Mo3Ir/amorphous ZrO2 interface / r2SCAN (remark: a learned potential made the glass; this method failed a lab check: effective work function on HfO₂) / effective metal work function 4.043 eV
crystalline MoNbC2/amorphous Al2O3 interface, with 4.5 interfacial O atoms per nm² / r2SCAN (remark: a learned potential made the glass; this method failed its lab check) / effective metal work function 4.621 eV
TaW/amorphous SiO2 interface / r2SCAN (remark: a learned potential made the glass) / effective metal work function 4.027 eV / vacuum work function of the electrode cleaved from the insulator 4.091 eV
BiSi/amorphous HfO2 interface / r2SCAN (remark: a learned potential made the glass; this method failed a lab check: effective work function on HfO₂) / effective metal work function 4.189 eV